Task: estimate the DFT (LDA) result for an ultrathin sheet of BN [P-6m2] (3 layers thick).
Answer: electron affinity 1.9 eV
In experiments on BN (cubic, F-43m), the electron affinity is -0.3 eV.

Task: estimate the PBE+D3 result for AlB3N2P2(010) surface [Cm] (slab thickness = 7.6 Å).
Answer: electron affinity 4.1 eV

Q: What does PBEsol+D3 give for CdHgTe2(100) surface [Pmn21] (slab thickness = 9.2 Å)?
A: The electron affinity is 3.7 eV.

Q: What does PW91 give for an ultrathin sheet of Hf3S4Se2?
A: The electron affinity is 5.1 eV.

Q: What does HSE06@PBE give for HfO2(100) surface [Pca21] (slab thickness = 10.4 Å)?
A: The electron affinity is 2.5 eV.
Experiment gives HfO2 (phase not stated) an electron affinity of 2.7 eV.

Task: estimate the optB88-vdW result for the (0001) surface of Rh2O3 [R-3c] (9.2 Å film).
Answer: electron affinity 4.8 eV

Task: estimate the DFT-HSE06 result for Ge2SiC3(010) surface [Cm] (slab thickness = 9.6 Å).
Answer: electron affinity 4.5 eV

Q: What does r²SCAN+rVV10 give for B1 PbSe(110) surface (slab thickness = 11.0 Å)?
A: The electron affinity is 4.3 eV.
In the lab, PbSe (Fm-3m) shows an electron affinity of 4.2 eV.